Computed values

chlorinated monoclinic HfO2(-111), with 2.3 terminal Cl and 6.9 bridging Cl per nm², surface Hf atom (bonded to 5 O and 2 Cl; 2.3 Å below the surface's top heavy atom; one of 3 alike) by HSE06 ΔSCF on r2SCAN+rVV10 geometries (remark: its lab check passed, but had no case like this; its calibration, in a metal, may not carry over; less sure for a transition metal in a compound) -> Hf 4f7/2 core ionization energy (vacuum-level reference, calibrated using one measured peak) 22.76 eV
bare Ru(0001), reaction Ru(EtCp)2 → C14H17Ru* + H* (by C-H scission; Ru(EtCp)2 = bis(ethylcyclopentadienyl)ruthenium) at a full inhibitor layer of butanoic acid (bound by nPrCOOH → C4H7O2* + ½ H2; 6.3 per nm²), less one molecule per cell,, 1.57 nm² cell by r2SCAN+rVV10 (remark: an unconfirmed saddle; the inhibitors move aside, over an unknown barrier) -> reacting C-H distance at the transition state 1.61 Å, reacting H-Ru distance at the transition state 1.96 Å, reacting C-Ru distance at the transition state 2.42 Å
In2O3 (amorphous), O atom (of a hydroxyl; neighbours In at 2.10 Å (which has 4 O), In at 2.13 Å (5 O); H at 0.983 Å; 0.98 Å from the defect) at interstitial H (charge +1; as a hydroxyl; nearest metals In at 2.7 Å, In at 2.8 Å, In at 3.1 Å, In at 3.2 Å and In at 3.2 Å) by HSE06 on r2SCAN geometries (remark: such values missed their lab check; a learned potential made the glass; includes a lasting rearrangement of the glass; the sign means little, as η is near 1) -> C_Q (e²qQ/h) of ¹⁷O 6.74 MHz, EFG tensor asymmetry 0.86
Lu8Te (space group P-62m), relaxed using the r2SCAN functional by r2SCAN + SOC + Boltzmann transport with a constant mean free path (remark: the same calculation in r2SCAN missed its lab check; so anisotropic that a polycrystal's value can lie far from the mean) -> apparent carrier conc. n_Hall at 295 K (from magnitude of avg. RH) 2.05 ×10²² cm⁻³, μH(295 K) per nm of mean free path 1.35 cm²/(V s)